DFT results

At the HSE06+D3 level, As8Se3S9 (P-1) shows an enthalpy of formation of -0.1 eV atom⁻¹.
According to r2SCAN meta-GGA, Sn7SiO16 (Immm) has an enthalpy of formation of -1.9 eV atom⁻¹.
According to r2SCANh, Mg16Sn8Ge8BiP31 (P1) has an enthalpy of formation of -0.4 eV atom⁻¹.
According to r2SCAN meta-GGA, InCu2BSe4 (I-42m) has an enthalpy of formation of -0.3 eV atom⁻¹.
According to r2SCANh, half-Heusler SnPtTi has an enthalpy of formation of -1.0 eV atom⁻¹.
At the r2SCAN meta-GGA level, the iridium tin silicide Ir16SnSi15 (Cm) shows an enthalpy of formation of -0.7 eV atom⁻¹.
At the r2SCAN+rVV10 level, Fe8Al3 (R-3m) shows an enthalpy of formation of -0.1 eV atom⁻¹.
At the r2SCAN meta-GGA level, Li5SbO5 (C2/m) shows an enthalpy of formation of -2.0 eV atom⁻¹.
According to r2SCAN+rVV10, Sb4Te2S (R-3m) has an enthalpy of formation of -0.1 eV atom⁻¹.
At the r2SCAN meta-GGA level, intermetallic Th5NiBi3 (P63/mcm) shows an enthalpy of formation of -0.6 eV atom⁻¹.
At the r2SCAN+U level, the lithium manganese tungsten oxide Li4MnW3O12 (P2) shows an enthalpy of formation of -2.3 eV atom⁻¹.
At the r2SCAN meta-GGA level, MgZn2-type Re2Y (spin polarization neglected) shows an enthalpy of formation of -0.2 eV atom⁻¹. Experimentally, Re2Y (P63/mmc) has a formation enthalpy of -32.45 kcal/mol (298 K).
According to r2SCAN meta-GGA, the scandium iron boride ScFeB2 (Pnma) (spin polarization neglected) has an enthalpy of formation of -0.6 eV atom⁻¹.
According to r2SCAN+rVV10, the tantalum telluride Ta2Te (P4/nmm) has an enthalpy of formation of -0.2 eV atom⁻¹.
At the HSE06 hybrid DFT level, wurtz-stannite Ag2HgGeS4 (Pmn21) shows an enthalpy of formation of -0.3 eV atom⁻¹.
At the r2SCAN+rVV10 level, Cd3Pd(H2PO3)8·4H2O (P1) shows an enthalpy of formation of -1.4 eV atom⁻¹.
At the r2SCAN+rVV10 level, the thallium zirconium sulfide Tl4ZrS4 (P-1) shows an enthalpy of formation of -0.9 eV atom⁻¹.
According to r2SCAN+rVV10, TaTl3Se2S2 (P-421m) has an enthalpy of formation of -0.7 eV atom⁻¹.
According to r2SCAN meta-GGA, the magnesium germanide MgGe64 (P-43m) (spin polarization neglected) has an enthalpy of formation of 0.0 eV atom⁻¹.
According to r2SCAN0, the lanthanum titanium oxide La4Ti3O12 (R-3) has an enthalpy of formation of -3.7 eV atom⁻¹.
According to r2SCAN+rVV10, the strontium niobium oxide Sr3Nb4O12 (Im-3) has an enthalpy of formation of -3.2 eV atom⁻¹.
At the r2SCAN meta-GGA level, Zr3RuSi3 (Pnma) shows an enthalpy of formation of -1.0 eV atom⁻¹.
According to r2SCAN+rVV10, the copper gallium selenide CuGa5Se8 (C2) has an enthalpy of formation of -0.7 eV atom⁻¹.
According to r2SCAN meta-GGA, Pr5Pb2Bi2 (Cmce) has an enthalpy of formation of -1.0 eV atom⁻¹.